According to LAK on r²SCAN geometries, a Ga atom (bonded to 4 O; to 5 O without the defect; 2.14 Å from the defect) at an O vacancy (charge +2; the missing O was bonded to 2 Ga and 2 Zn; nearest metals Ga at 2.1 Å, Ga at 2.3 Å, Zn at 2.4 Å, Zn at 2.7 Å and Ga at 3.6 Å) in amorphous Ga-Zn oxide (Ga:Zn = 2:1) (remark: such values missed their lab check; a learned potential made the glass) has a quadrupole coupling C_Q of ⁷¹Ga of -13.8 MHz.
At the RPBE//rev-vdW-DF2 level, dissociation of adsorbed MoOI2 into MoOI* and I* on Si-terminated Mo5Si3(110) (remark: the barrier may be too low, as DFT didn't follow the whole path) shows an activation barrier from the adsorbed reactant of 0.72 eV.
According to PBEsol ΔSCF on r²SCAN+rVV10 geometries, a Cl atom (in Cl2Si; bonded to Si; accepting an H bond from O; Cl-Si 2.23 Å) of the adsorbed product of the step O-H* + O-SiCl3* → (O)2SiCl2* + HCl (earlier: SiCl4 binds at O-H and loses Cl as HCl) on hydroxylated α-Al2O3 (0001) facet with bridge-bonded OH at a surface concentration of 15.3/nm² (coverage 0.73 × 10¹⁴ cm⁻²) (remark: its lab check passed, but had no case like this; the product may have lower forms) has a core-level Cl 2p3/2 binding energy (from the vacuum level of the adsorbate-free surface, calibrated to one measured line) of 202.69 eV.
At the r²SCAN on HSE06 geometries level, a pair made of a Zn-on-Al substitution and a Zn-on-Al substitution in aluminum nitride (charge -1, spin 1/2, about Cs symmetry, nucleus: N with 2 Al at 1.86 Å and 2 Zn at 2.03 to 2.10 Å, with the most spin) shows a quadrupole coupling eQVzz/h of ¹⁴N of 4.67 MHz and a net spin on the atom (in its Voronoi cell) of 0.507 electrons.